With GGA-PBEsol, we obtain for In2Ga2AsP3 (No. 42) a frequency of the highest optical mode at Γ in the computed cell of 348.1 1/cm and an alloy formation enthalpy from the P-4m2 parent compounds InGaAs2 and InGaP2 of 3.526 meV atom⁻¹.
With MACE-MPA-0 (machine-learned potential), we obtain for pyrochlore lanthanum hafnate a frequency of the highest optical mode at Γ in the computed cell of 718.1 1/cm.
Calculations on MgSn2Zn3S3Se3 (No. 157) with PET-OMat-S (machine-learned potential) yield a frequency of the highest optical mode at Γ in the computed cell of 308.3 1/cm.
With GGA-PBEsol, we obtain for Ge2TeS (No. 123) a frequency of the highest optical mode at Γ in the computed cell of 148.6 1/cm.